Crystal, Space group, Case, Theory, Remark, Isotropic hyperfine constant a(²⁹Si) [MHz], Silicon-29 dipolar hyperfine coupling constant (A∥ − A_iso)/2 [MHz]
diamond cubic Si, Fd-3m, "Al on Si's site next to Au on Si's site, charge 0, spin 1, about C3v symmetry, nucleus: Si with 4 Si at 2.34 to 2.36 Å, 3.91 Å from the atom with the most spin, mean of 6 alike", r²SCAN on HSE06 geometries, the ground state is unsure; the isotropic part lacks core polarization, -5.43, -1.86
3C-CSi, F-43m, "manganese replacing silicon, 3C polytype, charge +1, spin 1, about Td symmetry, nucleus: Si with 4 C at 1.88 to 1.89 Å, 5.35 Å from the atom with the most spin, mean of 12 alike", PBEsol on HSE06 geometries, may be spin-contaminated; the isotropic part lacks core polarization, -0.35, -0.13